First-principles data

SiC in P$\bar{6}$m2, hexagonal | DFT-PBEsol | elastic Debye temperature: 1064 K [experimental value: SiC (phase not stated): Debye temperature = 1150 K (300 K)]
C15 ZrMo$_2$ in Fd$\bar{3}$m, cubic, under biaxial strain of +2.4% in the (001) plane | DFT-PBE | density of states within about 0.2 eV of the Fermi level: 0.589 states/eV per atom | energy relative to the unstrained cell: 14.48 meV/atom | mean in-plane stress, positive in tension: 5.061 GPa
TiAgCuRu in P4mm | MACE-MPA-0 (machine-learned potential) | shear modulus (Hill average): 31.12 GPa | Young's modulus (Hill average): 84.80 GPa | elastic constant C11: 147.3 GPa | elastic constant C12: 127.2 GPa | elastic constant C13: 90.20 GPa | elastic constant C33: 94.03 GPa
HfTi$_3$H$_8$ in I4/mmm, tetragonal | DFT (LDA) | energy of formation: -0.78 eV per atom